At the r²SCAN+rVV10 level, a (001)-oriented surface of ThNTe [P4/nmm, tetragonal] shows a surface energy per unit area of 0.5 J m-2.

At the r²SCAN+rVV10 level, a (121)-oriented surface of La4Pb [I4/m, tetragonal] shows a surface energy per unit area of 0.8 J m-2.

At the r2SCAN meta-GGA level, SrSiAs2 [I-42d, tetragonal] shows a formation energy with respect to competing phases of 31 meV/atom.

According to r²SCAN+rVV10, Mn2TeI2 [P-3m1, trigonal] has a maximum atomic magnetic moment μ_max of 4.17 Bohr magnetons, a μ_0M of 0.00 T and a ferromagnetic stabilization energy relative to the lowest competing magnetic order of -84.2 meV per magnetic atom.